In4P3As (I212121) by DFT-PBEsol → E_form -0.20 eV per atom